First-principles data

| crystal | space group | system | theory | result |
|---|---|---|---|---|
| orthorhombic Al4PAs3 | No. 25 | -4.5% [001] uniaxial strain | PBEsol | energy relative to the unstrained cell 9.789 meV/atom; uniaxial stress, positive in tension -2.912 GPa |
| cubic potassium tantalate | - | -2.4% [001] uniaxial strain | PBEsol | energy relative to the unstrained cell 10.70 meV/atom; uniaxial stress, positive in tension -11.69 GPa |
| rhombohedral CsAcTeSe | No. 160 | +0.5% [11-20] uniaxial strain | PBEsol | energy relative to the unstrained cell 0.116 meV/atom; uniaxial stress, positive in tension 0.183 GPa |
| trigonal Al6P2AsSb3 | No. 156 | biaxially strained by +3% in the (11-20) plane, cell otherwise fixed | r2SCAN+D3(BJ) | energy relative to the unstrained cell 22.36 meV/atom; mean in-plane stress, positive in tension 4.517 GPa |
| SrBiAsO6 | P312 | +2.4% biaxial strain in the (0001) plane, other dimensions held | PET-OMAD-S (machine-learned potential) | energy relative to the unstrained cell 14.74 meV/atom; mean in-plane stress, positive in tension 6.544 GPa |
| TaNbCuAl3 | R3m | +2% uniaxial strain along [1-100], other dimensions held | HISS | energy relative to the unstrained cell 6.182 meV/atom; uniaxial stress, positive in tension 6.493 GPa |
| cubic CaSiO3 perovskite | Pm-3m | +4.5% biaxial strain in the (110) plane | rigid-ion Morse (force field) | energy relative to the unstrained cell 56.27 meV/atom; mean in-plane stress, positive in tension 19.29 GPa |
| orthorhombic distrontium cuprate | No. 71 | biaxially strained by -1% in the (010) plane | PET-OMAD-S (machine-learned potential) | energy relative to the unstrained cell 1.794 meV/atom; mean in-plane stress, positive in tension -2.042 GPa |
| orthorhombic indium oxide | No. 60 | +1.5% [010] uniaxial strain | CHGNet 0.3.0 (machine-learned potential) | energy relative to the unstrained cell 1.262 meV/atom; uniaxial stress, positive in tension 2.237 GPa |
| orthorhombic GeSi2 | No. 74 | +1% [010] uniaxial strain | LDA | energy relative to the unstrained cell 0.941 meV/atom; uniaxial stress, positive in tension 1.501 GPa |
| tetragonal silver aluminum selenide | No. 115 | biaxially strained by +1.5% in the (001) plane | r2SCAN+SOC | energy relative to the unstrained cell 2.206 meV/atom; mean in-plane stress, positive in tension 0.956 GPa |
| hexagonal YSH | No. 187 | biaxially strained by +1.6% in the (11-20) plane, cell otherwise fixed | PET-OMat-S (machine-learned potential) | energy relative to the unstrained cell 4.932 meV/atom; mean in-plane stress, positive in tension 3.156 GPa |